Computed values

[v2-sregTM] Nb4InGaC2 [P-6m2]: average DOS within approximately ±0.2 eV of the Fermi level = 0.440 states/eV per atom
[PET-MAD-S 1.6 (machine-learned potential)] K3BAs2 [C2/c]: formation energy = -0.52 eV per atom